Computed values

- H-transfer step from adsorbed CF3CHO to the Rh(111) surface, CF3CHO* → CF3CO* + H*: harmonic transition-state theory on r2SCAN+rVV10//rev-vdW-DF2 (remark: the same calculation in rev-vdW-DF2 missed its lab check on barriers; the slab's lower magnetic state isn't used) decadic logarithm of the forward rate coefficient in s⁻¹ at 200 °C 11.3, decadic logarithm of the forward rate coefficient in s⁻¹ at 300 °C 11.5, decadic logarithm of the forward rate coefficient in s⁻¹ at 400 °C 11.7, log10 of the reverse reaction rate per site in s⁻¹ at unit coverages and 300 °C 5.9, base-10 logarithm of the reactive sticking coefficient at 300 °C 0.0
- rutile SnO2, Sb at the Sn position adjacent to the Sn vacancy, charge -3, atom: O with 2 Sn at 1.92 to 1.95 Å, 2.2 Å from the defect: HSE06 ΔSCF on r2SCAN geometries (remark: such values missed their lab check) O 1s core-level binding energy shift from the defect-free crystal -2.66 eV
- gaseous HfCl4(PH3), name: tetrachloro(phosphine)hafnium: r2SCAN-D4//ωB97X-D3(BJ) (remark: not checked against measurements) vertical ionization energy 9.92 eV, adiabatic ionisation potential (AIP) 9.43 eV, vertical electron affinity EA_v 0.57 eV, EA_ad 1.11 eV, vertical detachment energy of the anion 1.88 eV
- gas-phase reaction CuCl2 → CuCl + Cl: a collision-limit estimate on ωB97M(2)//PBE0-D3(BJ) (remark: not checked against measurements) log10 of the upper limit to the high-pressure-limit rate constant (s⁻¹) at 200 °C -9.8, log10 of the upper limit to the high-pressure-limit rate constant (s⁻¹) at 300 °C -5.3, log10 of the upper limit to the high-pressure-limit rate constant (s⁻¹) at 400 °C -2.1
- rock salt Al0.67Sc0.33N with Mg on 8.33% of the cation sites and Hf on 8.33% of the cation sites, stress-free, one quasi-random Al24Sc16Hf4Mg4N48 cell: LDA (remark: not checked against measurements) cell length a 4.244 angstrom
- (101) surface of α-cristobalite SiO2 with a single-silanol density of 4.9 nm⁻², C atom (in C7H12HfN; bonded to H, 2 C and Hf; one of 5 alike) of the adsorbed product of the step O-Hf(C5H5)(NMe2)2* + H2 → O-HfH(C5H5)(NMe2)* + HNMe2 (earlier: HfCp(NMe2)3 binds at O-H and loses NMe2 as HNMe2), surface coverage 0.61 nm⁻²: r2SCAN ΔSCF on r2SCAN+rVV10 geometries (remark: not checked against measurements; the product may have lower forms) C 1s CLS (zero at C attached to H, 2 C and Hf in gas-phase Hf(C5H5)(NMe2)3) 0.41 eV, initial-state part of the C 1s shift (relative to C bonded to H, 2 C and Hf in gaseous HfCp(NMe2)3) 0.83 eV, final-state (screening) part of the C 1s shift (relative to C bonded to H, 2 C and Hf in gaseous HfCp(NMe2)3) -0.42 eV
- bare W(110), reaction Mo(cht)(CO)3 → Mo(cht)(CO)3* (between the inhibitors; Mo(cht)(CO)3 = tricarbonyl(cycloheptatriene)molybdenum) at a full inhibitor layer of 3-hexyne (bound by hexyne → C6H9* + ½ H2; 3.4 per nm²), less one molecule per cell,, 1.48 nm² cell: optB88-vdW//r2SCAN+rVV10 (remark: not checked against measurements) energy of the adsorbed products relative to the separated reactants -2.86 eV
- Cl-for-O substitution in amorphous In-Ga oxide with 1 In to every 2 Ga, in place of an O atom that had three Ga neighbors at 1.86, 1.87 and 2.06 Å, Fermi level at the bottom of the conduction band, with 1/2 Cl2 and 1/2 O2 as references: HSE06 (remark: a learned potential made the glass; not checked against measurements; one site in one model; includes a lasting rearrangement of the glass) energy of formation for charge state +1 1.49 eV, energy of formation for charge state -1 3.15 eV